rhombohedral boron subphosphide (space group #166), at 3 GPa; DFT (PBE); dilatation ΔV/V -1.460 %
tetragonal NbO<sub>6</sub>Pb<sub>2</sub>Zr (space group #123), at 20 GPa; DFT (PBEsol); dilatation ΔV/V -8.679 %